crystal, symmetry, case, theory, remark, ΔE_sub [eV]
ordered W0.5Mo0.5N, "P63/mmc, No. 194", "S_N, on 1 of 16 sublattice sites", DFT-PBEsol, doubtful: it includes the strain energy of another functional's geometry, 2.51
TaNbSe2Te2, P-6m2, "Al substituting for Nb, 1 in 4", SevenNet-0 (machine-learned potential), doubtful: it includes the strain energy of another functional's geometry, 1.40
beta-Ge3N4, P63/m, "C substituting for N (site 2 of 2), 1 in 16", DFT (LDA), doubtful: it includes the strain energy of another functional's geometry, 3.49
Cu2 S4 Sn1 Zn1, "I-4, No. 82", "Pb_Cu (site 2 of 2), on 1 of 8 sublattice sites", DFT (LDA), doubtful: it includes the strain energy of another functional's geometry, 1.60
C2 Ge2 Si3 Sn1, "P3m1, No. 156", "Sb_Sn, on 1 of 4 sublattice sites", PBE+D3, doubtful: it includes the strain energy of another functional's geometry, 1.23
ordered Sn0.125Ge0.625Si0.25, "P3m1, No. 156", "Sb_Sn, on 1 of 4 sublattice sites", AM05, doubtful: it includes the strain energy of another functional's geometry, 0.48
B1 Sc1 Se3, "I-4m2, No. 119", "Ge_B, (001) biaxial strain ε∥ = -1.5% (ordered-cell indexing), 1 of 5 sublattice sites", rVV10, doubtful: it includes the strain energy of another functional's geometry, -0.98
K2Se, I4/mmm, "P substituting for Se, under +1.5% of biaxial strain in the (001) plane, 1 in 8", r2SCAN+D3(BJ), doubtful: it includes the strain energy of another functional's geometry, 3.39
GeSi5, P-3m1, "P substituting for Ge, 1 in 8", PET-OMat-S (machine-learned potential), -, 0.04
SnSi2O6, C2, "Ga substituting for Sn, 1 in 4", PBEsol+D3(BJ), doubtful: it includes the strain energy of another functional's geometry, 0.89
ordered Ga0.4Al0.6, "C2/m, No. 12", "Li_Ga, on 1 of 16 sublattice sites", DFT-r2SCAN, doubtful: it includes the strain energy of another functional's geometry, -0.71
Cu3Se2, Cm, "Te substituting for Se, 1 in 12", DFT-PBE, -, 0.28